DFT (r2SCAN) predicts that Os4ThB4 (#86) has a net moment of 0.0 μB per atom.
DFT (r2SCAN) gives MoZnCu2Ba4O10 (#42) a density of 6.22 g/cm³, an energy above competing phases of 230 meV/atom, a cohesive energy of 4.90 eV/atom and a states at Fermi level of 0.24 per eV per atom.
DFT-PBE predicts that CuSmTeSe (#14) has a volume of 24 Å³ per atom.
DFT-PBE predicts that Ti2Lu2BS3 (#164) has a volume of 16 Å³ per atom.
DD-r2SCANH with spin-orbit coupling predicts that HgBiO2I (#15) has a computed band gap of 2.5 eV.
DFT (r2SCAN) gives BePtLa (#109) an energy of formation of -0.8 eV per atom.
DFT (r2SCAN) gives Pa4Sb3 (I-43d) a density of 10.80 g/cm³, an energy above competing phases of 85 meV/atom, a cohesive energy of 5.22 eV/atom and a states at Fermi level of 1.21 per eV per atom.
DFT (r2SCAN) predicts that Sn4Ti6Gd (#166) has a largest atomic moment of 7.15 μB, a magnetisation of 0.03 T, a size of the spin polarisation at Fermi level of 39 % and a lead of parallel spins over the best other order of -13 meV per magnetic atom.
DFT (r2SCAN) predicts that RhCo (#123) has a net moment of 1.5 μB per atom.
DFT (r2SCAN) gives NaCN (R3m) a volume of 16 Å³ per atom.
r2SCAN+rVV10 gives BeLiNaO2 (#57) a volume of 10 Å³ per atom.
DFT (r2SCAN) gives sodium yttrium sulfide (NaYS2) (#166) an energy of formation of -2.1 eV per atom.